polar orthorhombic hafnium oxide [Pca21], Ti_Hf-Zr_Hf pair | HSE06 (remark: shallow levels aren't counted) | highest stable charge 2 e | lowest stable charge -2 e
CuAu-type InGaAs2, Sn_In-Va_Ga pair, ordered alloy | HSE06 (remark: Sn_In–v_Ga can rearrange into a lower defect; shallow levels aren't counted) | highest stable charge -1 e | lowest stable charge -2 e
sapphire (alumina), Ca_Al-Va_Al pair | HSE06 (remark: Ca_Al–v_Al(+3) can rearrange into a lower defect; the host may rearrange around Ca_Al–v_Al(+3); Ca_Al–v_Al can rearrange into a lower defect; shallow levels aren't counted) | highest stable charge 3 e
silicon-I, Sb_Si-H_i pair | HSE06 (remark: shallow levels aren't counted) | highest stable charge 2 e | lowest stable charge 0 e
ZnTe [F-43m], Al on Zn's site next to Al on Zn's site | HSE06 (remark: shallow levels aren't counted) | highest stable charge 2 e | lowest stable charge 0 e
monoclinic zirconia [P21/c], point defect F_i | HSE06 (remark: F_i(+1) can rearrange into a lower defect; F_i can rearrange into a lower defect; shallow levels aren't counted) | highest stable charge 1 e
alpha-quartz silica [P3221], C_Si-Cu_i pair | HSE06 (remark: C_Si–Cu_i can rearrange into a lower defect; shallow levels aren't counted) | highest stable charge 2 e
4H-silicon carbide [P63mc], N_C-N_i pair | HSE06 (remark: shallow levels aren't counted) | highest stable charge 2 e | lowest stable charge 0 e
InGaZnO4 [P2/m], Sn on In's site next to W on In's site, an ordered alloy | HSE06 (remark: Sn_In–W_In(+4) may not be converged; shallow levels aren't counted) | highest stable charge 4 e
wurtzite gallium nitride, C_N-Mn_Ga pair | HSE06 (remark: shallow levels aren't counted) | highest stable charge 1 e | lowest stable charge -2 e
zinc-blende SiGe [F-43m], Ga on Si's site next to Ga on Si's site, an ordered alloy | HSE06 (remark: shallow levels aren't counted) | highest stable charge 0 e | lowest stable charge -2 e
cubic diamond (carbon), S_C-Si_C pair | HSE06 (remark: shallow levels aren't counted) | highest stable charge 2 e | lowest stable charge -1 e